Simulation summary

CrYSiO5 (C2/c, no. 15); r2SCAN+U; computed least direct gap: 2.99 eV
GaCoCr4Ge2 (I4/mcm, no. 140); r2SCAN (remark: the magnetic order is undecided); net moment: 0.2 μB/atom
V3PTe3 (P63/m); r2SCAN; net moment: 0.0 μB/atom
Ag5H2F12 (P21/c); r2SCAN; density: 5.27 g/cm³; energy above competing phases: 12 meV/atom; cohesive energy: 2.94 eV/atom